Calculated properties

tetragonal Cs2NbBr2I4 in I4/mmm, no. 139 by HSE03 -> DOS within ~0.4 eV of EF 0.404 states/eV per atom
rhombohedral SrLa2RuO6 in R-3, no. 148 by HSE06 hybrid DFT -> lattice constant a 6.094 Å, c 13.73 Å
AlB2-type YB2 in P6/mmm, no. 191, bismuth replacing yttrium (Bi_Y), site fraction 1/8 by DFT (PBEsol) -> substitutional energy 3.70 eV
L12 VRh3, tin replacing rhodium (Sn_Rh), site fraction 1/24 by HSE06 hybrid DFT -> substitutional energy 0.03 eV
rhombohedral ScZrN2 in R-3m, no. 166 by DFT (PBEsol) -> DOS within ~0.2 eV of EF 0.241 states/eV per atom, average Fermi velocity 8.163 10⁵ m/s
tetragonal Ir2AuSi2 in I4/mmm, no. 139, (101) surface plane, 6.9 Å thin film by HSE06 hybrid DFT (remark: doubtful: it includes the strain energy of another functional's geometry) -> specific surface energy 2.12 J/m²
tetragonal PtCu6Zn in P4/mmm, no. 123 by MS-B86bl -> DOS within ~0.4 eV of EF 0.290 states/eV per atom
hexagonal Fe5Si3 in P6_3/mcm, no. 193, molybdenum replacing iron (Mo_Fe) (15-fold site), site fraction 1/20 by r2SCAN+rVV10 (remark: doubtful: the cells may differ in a second way, such as a distortion that only some of them made, so their differences needn't come from the stated change) -> DOS within ~0.4 eV of EF 0.549 states/eV per atom, electron spin polarization in an energy window around EF -46.32 %, net spin magnetisation per cell 37.85 Bohr magnetons, largest local spin magnetic moment μ_spin 2.888 Bohr magnetons
orthorhombic Ag5Cu4 in Fmm2, no. 42, (010) surface plane, 11.8 Å thin film by HSE12 -> DOS within ~0.2 eV of EF 0.244 states/eV per atom
rhombohedral RuPtAl4 in R-3m, no. 166, silicon replacing aluminum (Si_Al) (4-fold site), site fraction 1/16 by HSE03 -> DOS within ~0.4 eV of EF 0.360 states/eV per atom
monoclinic ordered GeSb2Se0.5Te3.5 in Pm, no. 6, iodine replacing tellurium (I_Te) (site 2 of 7), site fraction 1/14 by DFT-LDA (remark: doubtful: it includes the strain energy of another functional's geometry) -> substitutional energy -0.12 eV
monoclinic MgHg2Se3 in Cm, no. 8 by PET-OMat-S+D3(BJ) (machine-learned potential) -> modulus of rigidity (Hill average) 13.73 GPa, Hill Young's modulus EH 37.60 GPa, Hill-averaged Poisson ratio 0.369, speed of sound (longitudinal, polycrystalline) 3.191 km s⁻¹, aggregate shear-wave velocity VS 1.453 km s⁻¹, Debye temperature from elastic constants 160.2 K
orthorhombic ordered Ga0.5Al0.5As0.5Sb0.5 in Pmm2, no. 25, (100) surface plane, 14.6 Å thin film by HSE06 hybrid DFT -> electron affinity (EA) 4.03 eV
monoclinic Zn3Si2GeP6 in C2, no. 5 by DFT (PBEsol) -> bulk modulus K 90 GPa
L12 MnPd3 in Pm-3m, no. 221, (111) surface plane, 6.7 Å thin film by DFT (PBEsol) (remark: doubtful) -> DOS within ~0.2 eV of EF 1.011 states/eV per atom, electron spin polarization in an energy window around EF -6.79 %
Rb5Hg19 in I4/m, neutral Rb vacancy (17-fold site), 24-atom cell, Rb-rich by PET-OMat-S (machine-learned potential) -> formation energy E_f 1.13 eV